crystal; symmetry; theory; result
SnZn2SiAsP3; P1; HSE; average distance from P to its 4 nearest neighbors 2.393 Å
BiSn2Zn2P2As; C2; GGA-PBEsol; "average distance from P to its 4 nearest neighbors 2.473 Å; average distance from Bi to its 4 nearest neighbors 2.762 Å"
Ga2In4AsP3Sb2; P1; r²SCAN; average distance from P to its 4 nearest neighbors 2.517 Å
Al3Ga4N5AsP; Cm; r²SCAN; "average distance from P to its 4 nearest neighbors 2.317 Å; average distance from As to its 4 nearest neighbors 2.383 Å"